Computed values

DFT-PBEsol predicts that KNaCeCl6 (Cm) has an average nearest-neighbor distance at the 6-coordinate Ce site of 2.608 angstrom. DFT-PBEsol predicts that Ca2CeAgS4 (P2/m) has an average nearest-neighbor distance at the 6-coordinate Ce site of 2.796 angstrom.